DFT results

Formula & Symmetry & Case & Theory & Result \\
\hline
SnO2 & P3121 & (0001) surface, 6.3 Å film & DFT-PBEsol & γ_surf 0.85 J/m2 \\
Mg3NH3 & Pm-3m & neutral V_N, 56-atom simulation cell & r²SCAN+D3(BJ) & calculated largest spacing between adjacent energy levels near the Fermi level 2.455 eV; calculated occupied-unoccupied gap 0.000 eV \\